Computed values

compound & space group & system & functional & remark & result \\
\hline
IrSi & No. 62 & Cl_i migration & RPBE on rescaled r2SCAN geometries & not checked against measurements; the small cell strains the interstitial, raising its energy; the small cell strains the saddle, raising its energy & classical migration barrier in the [010] direction (no zero-point correction) 0.94 eV; energy barrier for [010] diffusion with zero-point vibrational energy from r2SCAN 0.91 eV \\
MoN & No. 62 & Br_i migration, at rest Br takes a site of N and pushes that atom out & DFT-r2SCAN & not checked against measurements; the small cell strains the interstitial, raising its energy; the small cell strains the saddle, raising its energy; the barrier along one axis is at rougher settings; one hop wasn't confirmed by a DFT saddle, so a barrier may be higher; a lower path may have been missed & classical migration barrier in the [010] direction (no zero-point correction) 4.83 eV; ZPE-corrected diffusion barrier along [010] 4.81 eV \\
Ni2Si & Pnma & Ar migration by the interstitial mechanism, at rest Ar takes a site of Si and pushes that atom out & DFT-r2SCAN & not checked against measurements; the whole cell distorts with the interstitial, so it may depend much on the cell's size; the small cell strains the interstitial, raising its energy; the small cell strains the saddle, raising its energy; one hop wasn't confirmed by a DFT saddle, so a barrier may be higher; a lower path may have been missed; reaching this path from the most stable site may cost more & classical migration barrier in the [010] direction (no zero-point correction) 0.85 eV; ZPE-corrected diffusion barrier along [010] 0.85 eV \\